DFT results

[ωB97M-V//r2SCAN+rVV10] Si(100)-(2×1):Br with one Br on each dimer atom, etch step (*Si)2SiBr2 + HBr(g) → (*Si)SiBr3 + *SiH (HBr breaking the Si-Si back bond; once the site has reacted with 1 HBr), 1.18 nm² cell (remark: not checked against measurements; includes the strain of a crowded layer): adsorption energy before reaction (negative if bound) = -0.24 eV, reaction energy (from the separated reactants to the product) = -0.51 eV
[rev-vdW-DF2//r2SCAN+rVV10] hydroxylated (101) surface of α-cristobalite SiO2, 4.9 OH nm⁻², all single silanols, reaction O-SiMe2(NMe2)* + H → O-SiMe2* + HNMe2 (ligand's removal by a hydrogen atom; following O-H* + SiMe2(NMe2)2 → O-SiMe2(NMe2)* + HNMe2; the grafted Si is bonded to one O of the surface), 1.63 nm² cell (remark: not checked against measurements): adsorption energy before reaction (negative if bound) = -0.09 eV, reaction energy (from the separated reactants to the separated products) = 0.22 eV
[rev-vdW-DF2//r2SCAN+rVV10] Si0.5Ge0.5(100)-(2×1), with one H on each dimer atom, etch step H2O2(g) → H2O (near the surface, with no covalent bond to it) + O (on the site's neighbour Si and a further Ge), with the surface's Si-Ge parted (the first reaction of H2O2 near the Si-Si back bond of (*Ge)(*GeH)(*Si)SiH), at a site with one Si that starts bonded to Si at 2.36, Si at 2.36, Si at 2.39 and Ge at 2.41 Å, 1.22 nm² cell (remark: not checked against measurements; one random arrangement of the alloy): adsorption energy before reaction (negative if bound) = -0.28 eV, reaction energy (from the separated reactants to the product) = -3.94 eV